DFT results

amorphous Ga-Zn mixed oxide with a molar Ga-to-Zn ratio of 1:1, Zn atom (neighbours O at 1.91, 1.96, 2.06 and 2.07 Å; nearest metal Zn at 2.64 Å; 4.39 Å from the defect) at an O vacancy holding one H (charge 0; as H on metal; the missing O was bonded to 2 Ga and 2 Zn; nearest metals Ga at 1.6 Å, Ga at 1.7 Å, Zn at 2.1 Å, Zn at 2.4 Å and Zn at 2.9 Å) | LAK on r2SCAN geometries (remark: a learned potential made the glass; this form is never the stable one in HSE06) | s-projected atomic spin population (PAW sphere): 0.006 electrons | p contribution to the atom's net spin in its projector augmented-wave (PAW) sphere: 0.004 electrons | local d spin magnetization in the PAW sphere: 0.000 electrons
O_i in low-density a-InGaZnO₄ (ρ = 4.75 g/cm³), charge -1, with O bonded to Ga at 2.06 Å, In at 2.14 Å, In at 2.34 Å, In at 2.55 Å | r²SCAN (remark: a learned potential made the glass; a lower form of another sort isn't counted) | Bader charge on that O atom: -1.09 e
gas-phase reaction MoOBr4 → MoOBr3 + Br | r2SCAN+rVV10//PBE0-D3(BJ) (remark: not checked against measurements) | Δ_rH(298 K): 165.3 kJ/mol
Y₃Ir intermetallic (space group Pnma, No. 62), r2SCAN cell and atomic positions, with b > a > c | LAK | v_F (Fermi-surface average): 2.04 ×10⁵ m/s
HfCl₄ adsorbed on GaAs(100)-(2×2), ending in As dimers with one H each, coverage 0.78 × 10¹⁴ cm⁻², molecular state | RPBE-D3//r2SCAN+rVV10 (remark: not checked against measurements) | adsorption energy (negative if bound): -0.85 eV
the Al vacancy on Al-terminated CsCl-type NiAl(111), ideal cut, lowest-energy termination | r²SCAN (remark: not checked against measurements; this ideal face wouldn't be stable in equilibrium) | frequency factor from Vineyard theory: 67 THz | absolute value of the transition-state imaginary frequency: 1.5 THz
SiH₄ on Si(100)-(2×1) where every dimer carries one OH on one atom and one H on the other, the OH always on the same side of the row, coverage 0.85 × 10¹⁴ cm⁻², molecular state | rev-vdW-DF2//r2SCAN+rVV10 (remark: not checked against measurements) | adsorption energy (negative if bound): -0.25 eV
β-Si3N4 (space group P63/m), B on Si's site next to interstitial H, charge -1, spin 1/2, about C1 symmetry, nucleus: N with 3 Si at 1.73 to 1.74 Å, 2.5 Å from the atom with the most spin | r2SCAN on HSE06 geometries (remark: this charge is never the stable one; in a test radical the isotropic part was over 25% off the all-electron value) | ¹⁴N Fermi contact hyperfine constant: 5.16 MHz | dipolar hyperfine coupling T of ¹⁴N (A∥ = A_iso + 2T): 2.45 MHz
zinc-blende GeSi (space group F-43m), Sn on Si's site, ordered model, neutral, 1e20 defects/cm³ | r2SCAN + T-matrix and Boltzmann transport (remark: this method missed its lab check; the real, disordered material conducts heat much less well) | loss of lattice thermal conductivity (LTC) at 300 K: 59 % | increase in thermal resistivity at 300 K: 11 m K/kW
monoclinic ZrO2 (space group P21/c), Cr on Zr's site, net spin 0 μB at charge +2 and 1 μB at charge +1 | r²SCAN (remark: the same atoms are lower as another defect; the spin is unsure; a lower electronic state was found; such values missed their lab check) | lattice relaxation energy in charge state +2, starting from the relaxed structure of charge state +1: 0.90 eV | Huang–Rhys factor S for relaxation in charge state +2 from the geometry of charge state +1: 20 | energy of the effective phonon mode at charge +2, 1D configuration coordinate for the +2/+1 transition: 38 meV | lattice relaxation energy in charge state +1, starting from the relaxed structure of charge state +2: 1.03 eV | Huang–Rhys factor S for relaxation in charge state +1 from the geometry of charge state +2: 29 | energy of the effective phonon mode at charge +1, 1D configuration coordinate for the +2/+1 transition: 29 meV
initially bare GaN(10-10), after replacing 2.0 N per nm² by 3 Cl each, 0.99 nm² slab cell | r2SCAN+rVV10 | q_Cl from Bader charge analysis, averaged over added Cl with 1 Ga in the first coordination shell: -0.58 e | average Cl–Ga bond length of added Cl bonded to 1 Ga: 2.140 Å
amorphous Ga-Zn mixed oxide with a molar Ga-to-Zn ratio of 2:1, O atom (bonded to 2 Ga and 1 Zn; 3.31 Å from the defect) at an O vacancy holding two H (charge 0; as two H on metals; the missing O was bonded to 3 Ga; nearest metals Ga at 1.9 Å, Ga at 2.0 Å, Ga at 2.4 Å, Ga at 3.3 Å and Ga at 3.4 Å) | r²SCAN (remark: such values missed their lab check; a learned potential made the glass; the sign means little, as η is near 1) | oxygen-17 quadrupolar coupling C_Q: 3.91 MHz | EFG asymmetry parameter η: 0.95